Computed values

[DD-PBE0] amorphous indium zinc oxide (1:5 In:Zn) with one O replaced by F, at an O site originally bonded to Zn at 1.93 Å, Zn at 1.99 Å, Zn at 2.04 Å, Zn at 2.07 Å (remark: a learned potential made the glass; not checked against measurements; one site in one model; one of its charges may have a lower form): (+1/-1) level's depth below the conduction band minimum = -1.17 eV
[HSE06] 2H-MoS2 (P63/mmc), Pt on Mo's site (remark: spin-orbit coupling matters here, and is left out; less sure for a partly filled d or f shell): (0/-1) level's depth below the conduction band minimum = 0.72 eV
[DD-PBE0] interstitial O₂ in amorphous In-Ga-O (In:Ga = 3:1), mean over sites beside voids (remark: a learned potential made the glass; not checked against measurements, and a related check on crystals missed): (0/-2) level's depth below the conduction band minimum = 0.72 eV, (0/-1) level's depth below the conduction band minimum = 0.91 eV, (-1/-2) level's depth below the conduction band minimum = 0.55 eV
[r2SCAN] interstitial oxygen in amorphous indium gallium oxide (In:Ga = 1:1), at a site where it rests at charge 0 as a peroxide ion, with O bonded to Ga at 1.90 Å, In at 2.18 Å, In at 2.53 Å, and O bonded to In at 2.13 Å, In at 2.43 Å (remark: a learned potential made the glass; not checked against measurements, and a related check on crystals missed; the RPA puts such levels lower in energy; one site in one model): (0/-2) level's depth below the conduction band minimum = 1.05 eV
[HSE06] O interstitial in low-density amorphous InGaZnO₄ (5.53 g/cm³), at a site where it rests at charge 0 as a peroxide ion, with O bonded to Zn at 1.89 Å, In at 2.10 Å, and O bonded to Ga at 1.88 Å, Zn at 2.13 Å (remark: a learned potential made the glass; not checked against measurements, and a related check on crystals missed; the RPA puts such levels lower in energy; one site in one model): (0/-2) level's depth below the conduction band minimum = 1.08 eV
[r2SCAN] N on O's site in amorphous Ga-Zn oxide (Ga:Zn = 2:1), at an O site originally bonded to Ga at 1.94 Å, Zn at 1.97 Å, Zn at 1.98 Å, Ga at 2.13 Å (remark: a learned potential made the glass; not checked against measurements, and a related check on crystals missed; a single hole may be bound too weakly; one site in one model; includes a lasting rearrangement of the glass): (+1/0) level's depth below the conduction band minimum = 1.23 eV, (+1/0) level relative to the valence band maximum = 0.62 eV
[HSE06] H_i in a-SnO₂, mean over sites (remark: a learned potential made the glass; not checked against measurements; the RPA puts such levels lower in energy): thermodynamic transition level (+1/-1) below EC (only the hydride considered at q = -1) = -1.54 eV
[HSE06 (relaxed in HSE06)] H_i in a-In-Ga-Mg-O (In:Ga:Mg = 1:1:1), 154-atom sample no. 3 (remark: a learned potential made the glass; not checked against measurements; the RPA puts such levels lower in energy): (+1/-1) transition level below the conduction band minimum (most stable site for each charge state, hydride only for charge -1) = -0.52 eV, EC − ε(+1/-1) with each charge state at its lowest-energy site = -0.21 eV